Simulation summary

compound & space group & case & theory & result \\
\hline
ordered Cd$_{0.25}$Zn$_{0.75}$O & #115 & under biaxial strain of -2.25% in the (001) plane, other dimensions fixed & r2SCAN meta-GGA & median energy of the optical transitions 5.613 eV; energy relative to the unstrained cell 12.24 meV/atom; mean in-plane stress, positive in tension -6.935 GPa \\
BaSc2Te4O12 & P-1 & -3.6% uniaxial strain along [100] & LAK & median energy of the optical transitions 7.944 eV; energy relative to the unstrained cell 5.147 meV/atom; uniaxial stress, positive in tension -2.382 GPa \\
Pd$_{3}$ZnO$_{6}$ & #65 & -1.5% uniaxial deformation along [010], cell otherwise fixed & r2SCAN meta-GGA & median energy of the optical transitions 2.767 eV; energy relative to the unstrained cell 3.005 meV/atom; uniaxial stress, positive in tension -5.501 GPa \\
cubic silver(I) phosphate & - & under biaxial strain of +2.25% in the (001) plane, other dimensions fixed & r2SCAN meta-GGA & median energy of the optical transitions 7.988 eV; energy relative to the unstrained cell 7.150 meV/atom; mean in-plane stress, positive in tension 3.943 GPa \\
scheelite-type LuVO4 & I41/a & +3% uniaxial strain along [110] & r2SCAN meta-GGA & median energy of the optical transitions 6.775 eV; energy relative to the unstrained cell 5.249 meV/atom; uniaxial stress, positive in tension 5.128 GPa \\
ordered MgS$_{0.25}$Se$_{0.5}$Te$_{0.25}$ & #39 & - & mBJ & median energy of the optical transitions 6.932 eV \\
ordered In$_{0.5}$Ga$_{0.25}$Al$_{0.25}$N & #38 & - & HSE06+BSE & median energy of the optical transitions 6.171 eV \\
CaTiPb2O6 & F-43m & on the lattice of CaZrPb2O6 & HSE06+BSE & median energy of the optical transitions 5.397 eV \\
BaP$_{3}$ & #14 & - & revTPSS & median energy of the optical transitions 3.941 eV \\
HgZn$_{5}$S$_{5}$Se & #156 & under uniaxial strain of -0.8% in the [0001] direction & r2SCAN meta-GGA & median energy of the optical transitions 6.333 eV; energy relative to the unstrained cell 0.532 meV/atom; uniaxial stress, positive in tension -0.942 GPa \\
Ca$_{3}$CdO$_{4}$ & #47 & - & BLYP & median energy of the optical transitions 8.047 eV \\
Ba2BiTaO6 & C2/m & +0.75% uniaxial strain along [001] & r2SCAN meta-GGA & median energy of the optical transitions 7.049 eV; energy relative to the unstrained cell 0.423 meV/atom; uniaxial stress, positive in tension 1.273 GPa \\
Li$_{2}$BaSiO$_{4}$ (barium lithium orthosilicate) & #121 & - & DFT (PBEsol) & median energy of the optical transitions 10.38 eV \\
BeHg$_{3}$SeTe$_{3}$ & #38 & under 2 GPa & r2SCAN meta-GGA & median energy of the optical transitions 3.389 eV \\
CaSiF₆ (calcium silicofluoride) & R-3, No. 148 & -1% uniaxial strain along [0001] & DFT (PBEsol) & median energy of the optical transitions 16.45 eV; uniaxial stress, positive in tension -0.364 GPa \\
B1 magnesium telluride & - & under uniaxial strain of +0.5% in the [001] direction & r2SCAN meta-GGA & median energy of the optical transitions 4.882 eV \\
cotunnite hafnium dioxide & - & - & DFT (PBEsol) & median energy of the optical transitions 8.775 eV \\
Ba2Sc2O5 & C2/m & - & r2SCAN meta-GGA & median energy of the optical transitions 8.506 eV \\
Xe (xenon) & #229 & - & HSE06+D3 & median energy of the optical transitions 11.40 eV \\
Ba$_{4}$Ga$_{6}$O$_{12}$S & #217 & - & DFT (PBEsol) & median energy of the optical transitions 8.363 eV \\
GeS (germanium(II) sulfide) & #38 & in the SnS lattice & r²SCAN+rVV10 & median energy of the optical transitions 3.421 eV \\
Pb$_{6}$S$_{2}$SeTe$_{3}$ & #12 & - & r2SCAN meta-GGA & median energy of the optical transitions 2.610 eV \\
CaAgSb & #62 & under biaxial strain of +1.5% in the (001) plane, other dimensions fixed & MVS & median energy of the optical transitions 3.305 eV \\
BaSn$_{2}$O$_{3}$ & #15 & under 2 GPa & DFT (PBEsol) & median energy of the optical transitions 4.275 eV \\
chalcopyrite silver gallium diselenide & #122 & sheared by +3.38% between the [001] and [110] axes & rSCAN & median energy of the optical transitions 4.780 eV; energy relative to the unstrained cell 1.932 meV/atom; shear stress 0.785 GPa \\
CdPb$_{3}$SSe$_{3}$ & #38 & ordered Pm structure & r2SCAN meta-GGA & median energy of the optical transitions 3.210 eV; energy relative to the Amm2 order -6.816 meV/atom \\
K$_{2}$MgCl$_{2}$I$_{2}$ & #139 & under 0.5 GPa & r2SCAN meta-GGA & median energy of the optical transitions 8.677 eV \\
Y₂SiCrO₈ & #82 & at 6 GPa & r2SCAN meta-GGA & median energy of the optical transitions 5.001 eV \\
HfTi$_{2}$S$_{4}$Se$_{2}$ & #164 & in the HfZr$_{2}$S$_{4}$Se$_{2}$ lattice & HSE06+BSE & median energy of the optical transitions 2.322 eV \\
cubic calcium titanium oxide & #221 & - & DFT (PBEsol) & median energy of the optical transitions 5.667 eV \\
Tl$_{2}$ZnF$_{4}$ & #139 & - & HSE06+BSE & median energy of the optical transitions 6.575 eV \\
CuGa$_{4}$AlTe$_{8}$ & #111 & under uniaxial strain of +3% in the [001] direction & DFT (PBEsol) & median energy of the optical transitions 3.085 eV; energy relative to the unstrained cell 3.070 meV/atom; uniaxial stress, positive in tension 1.149 GPa \\